Computed values

Within DFT-r2SCAN, rhombohedral CuAgGa2 (R3m) is found to have a minimum copper–gallium bond distance d_min of 2.56 Å and a minimum silver–gallium bond distance d_min of 2.81 Å.

rhombohedral Rb2CePd3F12 (R-3m) was studied in DFT-r2SCAN, where its m_h* (ab plane) equals 3.0 m₀.

orthorhombic Sr3Y2BiCu3FeO12 (Amm2) was studied in r²SCAN+U, where its formation energy per atom equals -2.31 eV atom⁻¹.

orthorhombic MnFeB2 (Pmn21) was studied in DFT-r2SCAN, where its Mn local moment equals 2.21 Bohr magnetons and its Fe local moment equals 2.11 Bohr magnetons.